{"compound": "bare RuAl(110)", "system": "Cl atom (bonded to W, and to Ru of the surface; Cl-W 2.42 Å, Cl-surface Ru 2.44 Å) of intact adsorbed WOCl4, coverage 1.00 per nm²", "method": "RPBE ΔSCF on r2SCAN+rVV10 geometries", "remark": "not checked against measurements; at best metastable, as a reacted form is lower", "chemical shift of the chlorine 2p3/2 binding energy relative to chlorine bonded to tungsten in WOCl4 vapour, corrected by adding the work function of the adsorbate-free surface [eV]": -2.68}
{"compound": "hydrogenated amorphous silicon carbonitride (SiCN:H) with 39% H (modelled as Si36N22C28H54)", "system": "reaction Si-N + NH3 → Si-NH2 + H-N of one molecule with one Si-N bond, at one 1.79 Å bond picked for a low product, with the attacked Si bonded to 4 N, and the leaving N to 3 Si at angles of 112° and 127° to the bond, in the product", "method": "r2SCAN+rVV10", "remark": "the glass is a bond-switching model", "atoms-in-molecules (AIM) charge on the Si undergoing attack [e]": 3.12, "Bader effective charge of the departing N atom [e]": -2.05, "Bader effective charge of the N atom originating from the molecule [e]": -1.60, "atoms-in-molecules (AIM) net charge of the transferred hydrogen [e]": 0.47}
{"compound": "InGaZnO4:Nb (R3m, 25% substitution on the In site, [Nb] = 3.1×10²¹ cm⁻³)", "system": "crystal with Ga and Zn in separate layers, periodic array of neutral dopants, at the undoped r2SCAN lattice, site symmetry 3m, no spin-orbit coupling", "method": "r2SCAN", "remark": "not checked against measurements; another form is close in energy, and other methods may prefer it; dopant states pin the Fermi level, so the carrier count is an estimate", "net magnetic moment per dopant [μ_B]": 1.55, "spin magnetic moment at the Nb site [μ_B]": 1.14, "magnetic moment on the atoms neighboring Nb [μ_B]": -0.02}
{"compound": "a free-standing (100) film of 2 cation layers cut from α-PbO2-type (Pbcn) TiO2", "system": "indexed on a 4.5 × 5.5 × 4.9 Å cell, bare", "method": "r2SCAN on r2SCAN+rVV10 geometries", "remark": "not checked against measurements; the film left that phase as it relaxed, and what it became depends on the search; these methods wrongly put other TiO2 phases below rutile", "energy above the bulk P42/mnm rutile phase [meV per cation]": 1126.6}
{"compound": "zinc-blende aluminum arsenide", "space_group": "#216", "system": "Ti_i center", "method": "r2SCAN with HSE06 band edges", "remark": "a lower state may be missing; a further charge may be stable", "q_max (stable charge states) [e]": 2, "lower end of the stable charge-state range [e]": 0.00}
{"compound": "CH3NC* dissociation to CH2NC* + H* at the (111) surface of rhodium", "method": "r2SCAN+rVV10//rev-vdW-DF2", "remark": "not checked against measurements; the slab's lower magnetic state isn't used", "reaction energy with each species adsorbed separately [eV]": 0.13}
{"compound": "wurtzite zinc oxide", "space_group": "#186", "system": "(Si_Zn + v_Zn) complex, charge +1, spin 1/2, about C1 symmetry, nucleus: Zn with 4 O at 1.94 to 2.00 Å, 2.0 Å from the atom with the most spin, the lower in isotropic coupling's size of 2 such", "method": "r2SCAN on HSE06 geometries", "remark": "the isotropic part lacks core polarization", "isotropic hyperfine coupling constant of ⁶⁷Zn [MHz]": -18.0, "axial hyperfine parameter b(⁶⁷Zn) (where A∥ = a + 2b) [MHz]": -1.88}
{"compound": "tetragonal (P42/nmc) Hf0.5Zr0.5O2 with La on 6.25% of the cation sites and compensating vacancies on 1.56% of the O sites", "system": "clamped to the polar phase's (111) plane at -1% biaxial strain, in its own lowest orientation, one quasi-random Hf15Zr15La2O63 cell", "method": "r2SCAN+rVV10", "remark": "the tetragonal cell is distorted, and is tetragonal only on average", "crystal volume per cation-sublattice site [Å³]": 34.12, "σ_∥ (mean in-plane stress, tensile positive) [GPa]": 0.0}
{"compound": "sapphire (alumina)", "system": "W_Al center, net charge +3 e", "method": "r2SCAN", "minimum principal value of the onsite force-constant tensor Φ_ii of the tungsten atom [eV/Å²]": 43.3, "on-site force constant of W along the intermediate principal axis [eV/Å²]": 49.0, "on-site force constant of W along the stiffest direction [eV/Å²]": 49.0}
{"compound": "rutile SnO2", "space_group": "P42/mnm", "system": "N on O's site, charge +3, spin 1, about C1 symmetry, nucleus: N with 1 O at 1.27 Å and 1 Sn at 2.22 Å, part of the defect and with the most spin", "method": "DD-PBE0 on HSE06 geometries", "remark": "this charge is never the stable one", "¹⁴N isotropic hyperfine coupling constant [MHz]": 28.8, "¹⁴N anisotropic hyperfine constant b (A∥ = a + 2b) [MHz]": -18.3, "¹⁴N quadrupole coupling constant e²qQ/h [MHz]": 1.89, "site spin magnetisation (Voronoi-cell integration) [electrons]": 1.254}
{"compound": "the gas-phase dissociative ionization e⁻ + ZnMe(OPh) → ZnMe⁺ + OPh + 2 e⁻", "method": "PBE0-D3(BJ)//ωB97X-D3(BJ)", "remark": "not checked against measurements", "thermodynamic threshold energy at 0 K [eV]": 10.34}
{"compound": "a-InGaZnO4 (low density, 5.53 g/cc)", "system": "Ga atom (neighbours O at 1.83, 1.84 and 1.88 Å; H at 1.65 Å; nearest metal In at 3.02 Å; 1.65 Å from the defect) at an O vacancy holding one H (charge +1; as H on metal; the missing O was bonded to 2 In, 1 Ga and 1 Zn; nearest metals Ga at 1.8 Å, In at 2.2 Å, In at 2.6 Å, Zn at 3.6 Å and Zn at 3.7 Å)", "method": "HSE06 ΔSCF on r2SCAN geometries", "remark": "not checked against measurements; a learned potential made the glass; includes a lasting rearrangement of the glass; without the cell's charged background, about 0.2 eV higher per unit of positive charge", "ΔE_B(Ga 2p) with respect to the pristine-film Ga average [eV]": -0.04}
{"compound": "dissociative electron attachment to gas-phase TiBr4 yielding TiBr3⁻ + Br", "method": "PBE0-D3(BJ)//ωB97X-D3(BJ)", "remark": "not checked against measurements", "thermodynamic threshold energy at 0 K [eV]": 0.90}
{"compound": "gas-phase reaction SnH3(OH) → SnH2(OH) + H", "method": "ωB97M(2)//PBE0-D3(BJ)", "BDE at 298 K [kJ/mol]": 312.5}
{"compound": "single-atom P adsorbate on the mixed Co+Si termination of CoSi2(110)", "method": "RPBE//rev-vdW-DF2", "remark": "the same calculation in rev-vdW-DF2 missed its lab check", "formation energy with PH3(g) and H2(g) as reference states [eV]": -0.84}
{"compound": "gaseous YH", "system": "name: yttrium monohydride", "method": "ωB97X-D3(BJ)", "Y–H separation [angstrom]": 1.926}
{"compound": "N(CH3)3* on Pt(111)", "method": "r2SCAN+rVV10//rev-vdW-DF2", "remark": "the same calculation in rev-vdW-DF2 missed its lab check", "adsorption energy (negative values indicate binding) [eV]": -1.71, "formation energy E_f with respect to gaseous CH4, NH3 and H2 [eV]": 1.25}
{"compound": "2H-tungsten diselenide", "space_group": "#194", "system": "Bi_Se center", "method": "HSE06", "remark": "not checked against measurements", "q_max (stable charge states) [e]": 0.00, "lower end of the stable charge-state range [e]": -1}
{"compound": "polar tetragonal (P4mm) BaTiO3(001) slab between the (001) faces of two short-circuited iridium electrodes", "system": "17 cation planes thick, ending in BaO, fcc Ir strained to fit the film, abrupt single-domain model", "method": "r2SCAN+rVV10", "remark": "not checked against measurements", "mid-film strain along the film normal, referenced to bulk with identical in-plane lattice constants [%]": 0.9, "mean bulk cation–anion polar displacement along the out-of-plane direction [angstrom]": 0.14}
{"compound": "adsorbed CH3CHCH2 on CoSi(100) (mixed Co/Si termination, 15.4 Si/nm² preadsorbed)", "system": "supercell area of 1.17 nm²", "method": "rev-vdW-DF2", "remark": "the surface itself rearranges", "q_Bader(ads) [e]": -1.22, "work function shift upon adsorption [eV]": -0.28, "highest harmonic vibrational frequency of the adsorbate [cm-1]": 2986}
{"compound": "polar orthorhombic (Pca21) ZrO2 with Ga on 6.25% of the cation sites and Ta on 6.25% of the cation sites", "system": "stress-free, one quasi-random Zr28Ga2Ta2O64 cell", "method": "r2SCAN", "mean strain-clamped static permittivity, electronic plus ionic": 27.3, "ε_a at fixed strain (static, long axis)": 21.3, "ε_b at fixed strain (static)": 30.0, "static relative permittivity ε_r along the polar c-axis at constant strain": 30.7}
{"compound": "bixbyite yttrium oxide", "system": "F_O center, charge 0, spin 1/2, about C1 symmetry, nucleus: O with 4 Y at 2.21 to 2.29 Å, 2.21 Å from the atom with the most spin", "method": "DD-PBE0 on HSE06 geometries", "remark": "this charge is never the stable one", "isotropic ¹⁷O HFCC [MHz]": -13.2, "anisotropic part b of the ¹⁷O hyperfine interaction (A∥ = a_iso + 2b) [MHz]": -3.64, "e²qQ/h for ¹⁷O [MHz]": 0.79, "site spin magnetisation (Voronoi-cell integration) [electrons]": 0.060}
{"compound": "clean (110) facet of Mo", "system": "reaction Mo(NMe2)4 → C8H23MoN4* + H* (by C-H scission; Mo(NMe2)4 = tetrakis(dimethylamido)molybdenum), surface cell area 1.12 nm²", "method": "rev-vdW-DF2//r2SCAN+rVV10", "remark": "not checked against measurements; other bonds change too", "reaction energy from the separated reactants to the adsorbed products, with the surface annealed [eV]": -5.12}
{"compound": "SiOCH-capped fcc Rh(111) with a thin, melt-quenched cap", "system": "layer areal density 55 atoms/nm², average of 2 samples, 100 Å² in-plane cell", "method": "PBEsol + Boltzmann transport", "remark": "the same calculation in r2SCAN missed its lab check; a learned potential made the layer", "diffusivity of surface scattering, 1 - p (0 if perfectly specular)": 0.873, "slope of film resistivity versus inverse thickness per surface, thick-film limit [μΩ cm nm]": 4.56}
{"compound": "amorphous MoO3 with 4.1 OH/nm² (model of the native oxide on Mo)", "system": "HfCl4 adsorbed on a full inhibitor layer of 3-hexyne (bound by hexyne + H* → C6H11*; 2.7 per nm²), less one molecule per cell,, surface cell area 1.46 nm²", "method": "optB88-vdW//r2SCAN+rVV10", "remark": "not checked against measurements; one patch of a glass that a learned potential made", "adsorption energy of the intact molecule, negative when bound [eV]": -1.12}
{"compound": "H-elimination step cyclo[C(CHCH)CHCHCHCHCH]* → cyclo[C(CHC)CHCHCHCHCH]* + H* on an Ru(10-11) slab", "method": "RPBE//rev-vdW-DF2", "remark": "not checked against measurements", "reaction energy with each species adsorbed separately [eV]": -0.34}
{"compound": "LuAlSi", "space_group": "#63", "system": "r2SCAN cell and atomic positions, with b > c > a", "method": "r2SCAN+SOC", "Sharvin conductance per unit area through the (001) plane [×10¹⁵ S/m²]": 0.368, "Sharvin conductance per unit area through the (100) plane [×10¹⁵ S/m²]": 0.526, "Sharvin conductance per unit area through the (010) plane [×10¹⁵ S/m²]": 0.287, "Sharvin conductance per unit area through the (110) plane [×10¹⁵ S/m²]": 0.499, "Sharvin conductance per unit area through the (101) plane [×10¹⁵ S/m²]": 0.470, "Sharvin conductance per unit area through the (011) plane [×10¹⁵ S/m²]": 0.361}
{"compound": "O_i near the a-HfO2/a-SiO2 interface", "system": "2.2 Å into the amorphous SiO2 from interface 2, bonded to 1 O + 1 Si at charge 0, bonded to 1 Hf + 1 Si at charge -2", "method": "HSE06", "remark": "one site in one model; shallow levels aren't counted; includes a wider rearrangement of the stack", "stable charge state at the VBM of amorphous HfO2 [e]": 0.00, "stable defect charge for the Fermi level at the bottom of the conduction band of amorphous HfO2 [e]": -2}
{"compound": "beta-silicon nitride", "system": "(Al_Si + Si_N) complex, charge +2, on the N site with 3 Si at 1.73 Å, atom: N with 2 Si at 1.72 to 1.73 Å and 1 Al at 1.81 Å, 1.8 Å from the defect", "method": "PBEsol ΔSCF on r2SCAN geometries", "remark": "such values missed their lab check", "N 1s binding energy shift with respect to the corresponding site in the pristine bulk [eV]": 0.58, "N 1s core-level binding energy shift relative to the average over N sites in the perfect crystal [eV]": 0.67}
{"compound": "gas-phase reaction As(NMe2) → As + NMe2", "method": "a collision-limit estimate on ωB97M(2)//PBE0-D3(BJ)", "remark": "not checked against measurements; a ground state's spin is unsure", "log10 of the upper-bound first-order rate constant (s⁻¹) in the high-pressure limit at 200 °C": -7.2, "log10 of the upper-bound first-order rate constant (s⁻¹) in the high-pressure limit at 300 °C": -3.0, "log10 of the upper-bound first-order rate constant (s⁻¹) in the high-pressure limit at 400 °C": -0.1}
{"compound": "a-SiN:H with 20 at.% H (Si44N62H26 model)", "system": "one HF molecule", "method": "rev-vdW-DF2 on r2SCAN+rVV10 geometries", "remark": "not checked against measurements; the glass is a bond-switching model; for the intact gas, which may also react with the glass", "dissolution energy at the most favourable site (referenced to the free gas, negative for binding, 5-cell median) [eV]": -0.71}
{"compound": "NiAl", "space_group": "Pm-3m", "system": "randomly placed interstitial H atoms, 11.8 per 100 lattice sites", "method": "PBEsol", "shortest H–H distance [angstrom]": 2.47, "closest H···Al contact [angstrom]": 1.93, "closest H···Ni contact [angstrom]": 1.52, "shortest Al–Al distance [angstrom]": 2.77, "closest Al···Ni contact [angstrom]": 2.40, "shortest Ni–Ni distance [angstrom]": 2.64}